First-principles data

bilayer of PtSSe (Se-Pt-S from the bottom) on GaS midway between AbbA BcA and AbbA CaB stacking, stacking notation starts at the bottom, capitals mark anions, common in-plane lattice imposed on the layers by rev-vdW-DF2 (remark: not checked against measurements) => electrostatic potential difference (vacuum above minus vacuum below) -814.5 mV
SnS2-supported PtSSe layer (S-Pt-Se bottom to top) in AbC BcA registry, stacking notation starts at the bottom, capitals mark anions, common in-plane lattice imposed on the layers by rev-vdW-DF2 (remark: not checked against measurements) => electrostatic potential difference (vacuum above minus vacuum below) 662.4 mV, ω_shear (rigid layers) 18.3 cm-1, interlayer breathing frequency ω_LB in the rigid-layer model 32.5 cm-1
ZrSSe on ZrS2 with the S plane at the interface (S-Zr-Se upward), midway between AbC AbC and AbC BcA stacking, stacking notation starts at the bottom, capitals mark anions, common in-plane lattice imposed on the layers by HSE06-D3(BJ) on r2SCAN+rVV10 geometries (remark: not checked against measurements) => electrostatic potential difference (vacuum above minus vacuum below) -44.3 mV
bilayer of BiTeCl (Te-Bi-Cl from the bottom) in AbC CbA stacking, stacking sequence read from the bottom up, capital letters denote anions by HSE06-D3(BJ) on r2SCAN+rVV10 geometries (remark: not checked against measurements) => electrostatic potential difference (vacuum above minus vacuum below) -2123.8 mV